Simulation summary

crystal  symmetry  case  functional  remark  result
Sb4Te3  R-3m  -  SG4  -  formation energy -0.08 eV/atom
AuO2F  C2221  -  r2SCAN+D3(BJ)  -  lattice constant c 4.228 Å; density 7.546 g/cm³; mean distance to the nearest neighbour 1.686 Å
C4H2N2O4  P21/c  at 6 GPa  HSE06+D3(BJ)  -  calculated smallest direct gap 3.578 eV
Cs2ScI5  P4/mmm  +0.75% uniaxial strain along [001]  hybrid DFT (HSE06)  doubtful  hole mass (harmonic mean over directions) 0.927 m_e